DFT results

Formula	Method	Result
Rh(CH₃)(CO)₂* + H* -> Rh(CO)₂* + CH₄* on Al/Rh-terminated RhAl (110)	rev-vdW-DF2	Rh-C distance in the transition state (breaking bond) 2.21 Å; C-H distance in the transition state (forming bond) 1.59 Å; magnitude of the transition state's imaginary frequency (rigid slab) 610 cm-1; net Bader charge on the adsorbate in the transition state -0.71 e; zero-point correction to the forward barrier -0.03 eV
the reaction Rh(EtCp)(CO)2* + O* → Rh(EtCp)(CO)* + CO2* on Rh(111)	rev-vdW-DF2	Rh-C distance in the transition state (breaking bond) 2.12 Å; C-O distance in the transition state (forming bond) 1.80 Å; magnitude of the transition state's imaginary frequency (rigid slab) 354 cm-1; net Bader charge on the adsorbate in the transition state -0.64 e; zero-point correction to the forward barrier -0.03 eV